Simulation summary

Within DFT (PBEsol), cubic FeZn6 (Fm-3m) ((111) biaxial strain, ε = +2%) is found to have a unit-cell parameter a of 7.398 Å, a crystal density of 7.355 g/cm3, an avg. NN distance rNN of 2.589 Å, a shortest center-to-vertex distance in the Zn coordination polyhedron of 2.589 Å, a distance from zinc to the furthest atom in its first coordination sphere of 2.642 Å and a (111) out-of-plane strain of -1.118 %. orthorhombic B2CrFe (Cmcm) was studied in PET-OMat-S (machine-learned potential), where its Debye characteristic temperature from elastic data equals 815.3 K. Within DFT (PBEsol), CuZnGaSe3 (Cc) is found to have a formation enthalpy of -0.52 eV atom⁻¹. monoclinic MnNi4Pt2 (C2/m) was studied in DFT (r2SCAN), where its density of states N(E) averaged over approximately EF ± 0.2 eV equals 0.810 states/eV per atom, its near-EF spin polarization equals -62.22 % and its largest on-site spin moment equals 3.958 μB.